Computed values

Compound	Symmetry	Case	Theory	Remark	Result
Fr5Br2I3	C2/m	(110) surface, 5.1 Å film	HSE06	-	calculated energy band gap 4.2 eV
GaIrSrO₆	No. 149	(11-20) slab, 7.7 Å film	PBEsol	-	calculated energy band gap 0.0 eV
Zr2PS2	R-3m	sheet, 1 layer	r2SCAN+D3(BJ)	-	E_vac − E_F 5.5 eV
ScYSe₂	No. 160	(11-20) slab, 9.6 Å film	r2SCAN+SOC	-	E_vac − E_F 3.1 eV
CaHfO3	Imma	neutral O vacancy (3-fold site), 30-atom cell, from the pure elements	vdW-DF	doubtful: it includes the strain energy of another functional's geometry	ΔE_f 7.1 eV
Bi₂Sc₃Se	No. 12	Pb substituting for Bi (PbBi) (site 2 of 3), 1 in 12	r2SCAN	-	average DOS within approximately ±0.4 eV of the Fermi level 0.412 states/eV per atom
PdCo₆	No. 139	(100) slab, 6.3 Å film	PBEsol	-	magnetic moment per atom 1.6 Bohr magnetons per atom
Ga₆IrBa	No. 123	K substituting for Ba (KBa), 1 in 4	LDA	-	average DOS within approximately ±0.4 eV of the Fermi level 0.387 states/eV per atom
Al₄InP₄Sb	No. 160	neutral In-on-Al antisite defect (InAl) (site 4 of 4), 40-atom cell	DD-r2SCANH	-	calculated max. energy gap near E_F 1.165 eV; calculated HOMO-LUMO gap 1.165 eV
LaInAl	Pnma	-	mBEEF	doubtful: it includes the strain energy of another functional's geometry	ΔH_f -0.6 eV per atom
Ga₂In₃Sb₅	No. 119	(100) slab, 9.0 Å film	r2SCAN	-	E_surf 0.5 J m-2
Ta6VFe	I4/mmm	neutral Ta-on-Fe antisite, 32-atom cell	MS1	-	average DOS within approximately ±0.4 eV of the Fermi level 1.075 states/eV per atom
Sr2HgAsSb	Cmc21	(100) surface, 4.6 Å film	r2SCAN	-	ionization potential 3.5 eV
BiCdBaF	No. 129	(100) slab, 4.6 Å film	HISS+SOC	-	calculated minimum direct energy gap 0.775 eV
TiZrSi	No. 139	(001) slab, 7.3 Å film	HSE12s	-	calculated energy band gap 0.0 eV
Ga₃Co₄Ta	No. 139	-	PBEsol	-	magnetic moment per atom 0.3 Bohr magnetons per atom
SiGe	No. 146	Al substituting for Ge (AlGe) (next to 2 Ge and 2 Si), 1 in 16	PBEsol	-	substitution energy 0.1 eV
CdZn4O5	I-4m2	Ga substituting for Cd, 1 in 5	HSE06	doubtful: it includes the strain energy of another functional's geometry	substitution energy -1.6 eV
Ca4LaY3Te8	R-3m	Br substituting for Te (next to 3 Ca, 1 La and 2 Y), 1 in 16	r2SCAN	-	unit-cell parameter a 8.828 Å; cell parameter along the c axis 22.05 Å; mean dopant–neighbour distance over the 6 closest atoms 3.254 Å; ΔV_atom/V_atom -0.535 %
BeGeN₂	-	slab cut parallel to the (110) plane, about 7 Å thick (on the ordered crystal's own axes), with Cd for the outermost Be	r2SCAN	-	EA 3.4 eV
In₂Y₆CO	No. 225	neutral C self-interstitial (Cᵢ), 30-atom cell	HSE06	-	average DOS within approximately ±0.4 eV of the Fermi level 0.350 states/eV per atom
ZrO₂	-	slab cut parallel to the (110) plane, about 7 Å thick	PBEsol	-	unit-cell parameter a 5.658 Å; unit-cell edge length b 10.66 Å; ⟨d_NN⟩ 1.995 Å; separation of the outermost nuclei along the surface normal 5.868 Å
Zn₃CdS₃Te	No. 156	In substituting for Cd (InCd) (next to 1 S and 3 Te), 1 in 6	r2SCAN	-	substitution energy 1.0 eV
CoCu	P4/nmm	(100) surface, 5.4 Å film	MEAM (force field)	-	E_surf 1.7 J m-2